Computed values

| formula | symmetry | case | theory | quadrupole coupling eQVzz/h of ⁶⁹Ga [MHz] | net spin on the atom (in its Voronoi cell) [electrons] |
|---|---|---|---|---|---|
| wurtzite gallium nitride | P63mc | (As_N–Be_Ga) defect complex, charge 0, spin 1/2, about Cs symmetry, nucleus: Ga with 4 N at 1.97 to 1.98 Å, 3.14 Å from the atom with the most spin | PBEsol on HSE06 geometries | 6.61 | 0.000 |